Calculated properties

Task: estimate the r2SCAN meta-GGA result for the lithium indium oxide LiInO2 in I4_1/amd.
Answer: density ρ 5.86 g/cm³, decomposition energy ΔEd (compound minus competing phases) -42 meV/atom and cohesive energy per atom 4.36 eV per atom

Q: What does r2SCAN meta-GGA give for the Ti-Nb compound Ti5Nb3 in P4/mmm?
A: The density ρ is 6.06 g/cm³, the decomposition energy ΔEd (compound minus competing phases) is 73 meV/atom, the cohesive energy per atom is 5.27 eV per atom and the DOS at EF is 1.21 per eV per atom.

Q: What does optB86b-vdW give for Bi2Ge2S5 in P-3m1?
A: The density ρ is 5.72 g/cm³ and the decomposition energy ΔEd (compound minus competing phases) is 41 meV/atom.

Task: estimate the r2SCAN+rVV10 result for Ga2Si2O7 in C2/c.
Answer: density ρ 4.26 g/cm³, decomposition energy ΔEd (compound minus competing phases) 23 meV/atom and cohesive energy per atom 5.86 eV per atom